free-standing (001) slab of monoclinic (P21/c) HfO$_2$ with 6 cation layers, 2×1 cell, bare, doped with 1 N for O and 1 F for O per 53 Å² cell, dopants in the middle layers by one-shot HSE06 on r2SCAN+rVV10 orbitals and geometries (remark: not checked against measurements; the k-mesh can miss a band edge) -> ionisation energy on the higher-vacuum-level side 8.18 eV, lower of the two faces' vacuum levels minus the valence band edge energy 7.72 eV, depth of the conduction band minimum below the higher of the two surface vacuum levels 3.22 eV, EA (lower-vacuum-level face) 2.76 eV, calculated bandgap energy (counting any surface states) 4.96 eV
free-standing rutile (P42/mnm) GeO$_2$(101) slab with 6 cation layers, 2×1 cell, with 1 × (O replaced by 2 Cl) on each face per 46 Å² cell by one-shot HSE06 on r2SCAN+rVV10 orbitals and geometries (remark: not checked against measurements; the k-mesh can miss a band edge) -> ionisation energy on the higher-vacuum-level side 8.79 eV, lower of the two faces' vacuum levels minus the valence band edge energy 8.75 eV, depth of the conduction band minimum below the higher of the two surface vacuum levels 5.58 eV, EA (lower-vacuum-level face) 5.54 eV, calculated bandgap energy (counting any surface states) 3.21 eV
polar o-phase (Pca21) Hf$_{0.5}$Zr$_{0.5}$O$_2$ (111) film with 5 layers of metal ions and vacuum on both sides, polar axis c, Hf and Zr in alternate planes, with 1 × (O²⁻ added on the positive face and O²⁻ taken off on the negative face) per 45 Å² cell by one-shot HSE06 on r2SCAN+rVV10 orbitals and geometries (remark: this method missed its lab check; the k-mesh can miss a band edge) -> depth of the bulk valence band maximum below the vacuum level of the positive polar face 7.06 eV
free-standing ($\bar{1}$11) slab of monoclinic (P21/c) Hf$_{0.5}$Zr$_{0.5}$O$_2$ with 6 cation layers, Hf and Zr in alternate planes, with 2 H2O taken up on each face, doped with 1 Si for Hf per 44 Å² cell, dopants in the outermost cation layer at the face with the higher vacuum level before doping by one-shot HSE06 on r2SCAN+rVV10 orbitals and geometries (remark: not checked against measurements; includes a lasting rearrangement of the host; sensitive to the arrangement of H; the k-mesh can miss a band edge) -> IE on the side of the slab with the higher vacuum level before doping 7.02 eV, ionization energy of the face with the lower pre-doping vacuum level 7.28 eV, χ at the face whose vacuum level was higher before doping 1.51 eV, χ, face with the lower vacuum level pre-doping 1.77 eV, calculated bandgap energy (counting any surface states) 5.51 eV